* Rb2MgMnF6 in P4/mmm, +1.5% biaxial strain in the (001) plane: DFT-PBEsol (remark: not the ground state) total magnetic moment per atom 0.50 μB/atom
* LiCrTe2 in P-3m1, parallel spin configuration: mTASK total magnetic moment per atom 0.75 μB/atom
* Mn2FeCoO4 in I-4: DFT-PBEsol (remark: not the ground state) total magnetic moment per atom 1.84 μB/atom
* La2MnAlO6 in P4/mmm: mTASK total magnetic moment per atom 0.40 μB/atom
* RuAgF6 in R-3, +2.4% strain along [0001], no Poisson relaxation: PBEsol0 total magnetic moment per atom 0.38 μB/atom
* MnCo5Tl6 in Cmmm, biaxial ε∥ = -1%, (001) plane: DFT-HSE06 total magnetic moment per atom 1.22 μB/atom
* Mo6Co7 in R-3m: N12 total magnetic moment per atom 0.13 μB/atom
* NbRuCoGa in F-43m: DFT-PBEsol total magnetic moment per atom 0.25 μB/atom
* Sc3Ag3ReSe8 in R-3m: DFT (LDA) total magnetic moment per atom 0.18 μB/atom
* Ta3Co7NiAl in P3m1: HSEsol (remark: doubtful: the cell isn't fully relaxed) total magnetic moment per atom 1.22 μB/atom
* Sc5Co4Ga in P4/mmm: DFT-PBEsol total magnetic moment per atom 0.04 μB/atom
* FeIr6Cu in P4/mmm: HSE12s total magnetic moment per atom 0.87 μB/atom
* H2Mn2O3 in P-3m1, cell parameters taken from H2Zn2O3: r2SCAN+rVV10 total magnetic moment per atom 1.43 μB/atom
* MnNi2Pd2Cu3 in P4mm: DFT-PBEsol total magnetic moment per atom 0.48 μB/atom
* CrTi2Te4 in C2/m, spins parallel: DFT-r2SCAN total magnetic moment per atom 0.30 μB/atom
* ScNbMnFe in P42/mmc, biaxial ε∥ = +1.5%, (001) plane: DFT-PBEsol total magnetic moment per atom 0.12 μB/atom
* Fe5Al in C2/m, FM state: DFT (LDA) total magnetic moment per atom 1.54 μB/atom
* Sr3MnFeO7 in Cmcm: HSE12s (remark: not the ground state) total magnetic moment per atom 0.58 μB/atom
* RhCo2Ir2Al5 in P4/mmm: DFT-r2SCAN total magnetic moment per atom 0.07 μB/atom
* Zr2VFe3 in R-3m, 120-degree spin ordering: WC total magnetic moment per atom 0.00 μB/atom
* Cr5Co3 in Cmmm: mTASK (remark: doubtful) total magnetic moment per atom 0.64 μB/atom
* InMnI3 in C2/m: r2SCAN+rVV10 total magnetic moment per atom 1.00 μB/atom
* FeInF6 in R-3m: DFT-HSE06 (remark: not the ground state) total magnetic moment per atom 0.62 μB/atom
* K2MnGeF6 in R-3, 120° spin spiral: AM05 total magnetic moment per atom 0.00 μB/atom